compound & symmetry & functional & computed bandgap [eV] \\
\hline
trigonal disodium hexafluorotitanate & P-31m & HSE06 & 7.13 \\